Tb3Au3Ga8(1 2 3) [No. 71] by DFT (r2SCAN) => specific surface energy 0.96 J m-2
MnP-type IrSi [Pnma], (011) surface by RPBE => RPBE Ead(OH) -0.98 eV, RPBE Ead(OOH) 2.59 eV, E_ads(OH) − E_ads(OOH) (RPBE) -3.57 eV
SrCa3Mg4Si8O24 [P2] by DFT (r2SCAN) => computed energy band gap 5.91 eV
Na2NiH4 [No. 139] by DFT (r2SCAN) => theoretical density 2.17 g/cc, ΔE vs. competing phases 20 meV per atom, E_coh per atom 2.54 eV atom⁻¹
Ti8C4N3 [No. 12] by DFT (r2SCAN) => shear modulus 182 GPa, Young modulus 439 GPa
SmMg2Si2 [No. 123] by DFT (r2SCAN) => mean formation energy of a set of vacancies 1.22 eV
Cu2ZnIn2S5 [No. 8] by hybrid DFT (HSE06) => computed lowest direct bandgap 1.19 eV, computed band gap in the presence of spin-orbit coupling 1.19 eV, theoretical density 4.55 g/cc, ΔE vs. competing phases 12 meV per atom
NiPt7 [No. 225] by DFT (r2SCAN) => magnetic moment 0.00 μB/atom